Computed values

amorphous InGaZnO4 (cooled at 270 K/ps), O atom (neighbours Ga at 1.94 Å (which has 3 O), In at 2.11 Å (5 O), In at 2.20 Å (5 O), In at 2.28 Å (6 O); 3.57 Å from the defect) at an O vacancy holding one H (charge 0; as H on metal; the missing O was bonded to 2 In and 1 Ga; nearest metals Ga at 1.9 Å, In at 2.3 Å, Zn at 2.7 Å, In at 2.7 Å and In at 3.6 Å) by DFT-r2SCAN (remark: a learned potential made the glass; it may ionize in a larger cell; this form is never the stable one in HSE06) → site-projected s spin magnetisation (PAW sphere) 0.009 electrons, p-orbital spin population in the atom's PAW sphere 0.042 electrons
amorphous Ga-Zn-O with Ga:Zn = 2:1, Zn atom (neighbours O at 1.96, 1.99 and 2.36 Å; nearest metal Zn at 2.86 Å; 1.81 Å from the defect) with the most spin in its sphere at an O vacancy (charge +1; the missing O was bonded to 2 Ga and 2 Zn; nearest metals Zn at 1.8 Å, Zn at 1.8 Å, Ga at 2.1 Å, Ga at 2.4 Å and Ga at 3.5 Å) by HSE06 on r²SCAN geometries (remark: a learned potential made the glass; this form is never the stable one in HSE06) → site-projected s spin magnetisation (PAW sphere) 0.107 electrons, p-orbital spin population in the atom's PAW sphere 0.055 electrons, d spin density integrated over the atom's PAW sphere 0.007 electrons